Computed values

AgBiOTe [P4/nmm], under +2.25% shear between [100] and [001] by PET-OMAD-S (machine-learned potential) -> E(ε) − E(0) 1.016 meV per atom, tangential stress 0.670 GPa
CuPt-ordered In0.5Al0.5P [R3m], -1.5% equibiaxial strain in (0001) by PBE -> E(ε) − E(0) 5.131 meV per atom, average in-plane stress (tensile positive) -2.370 GPa
CuPt-ordered InGaP2 [R3m], -0.75% biaxial strain in the (0001) plane by GFN1-xTB (tight binding) -> E(ε) − E(0) 1.192 meV per atom, average in-plane stress (tensile positive) -1.062 GPa
TiNb5W2C4 [Pm], +0.8% uniaxial strain along [001] by PET-MAD-S 1.6 (machine-learned potential) -> E(ε) − E(0) 0.712 meV per atom, applied uniaxial stress (σ > 0 for tension) 2.204 GPa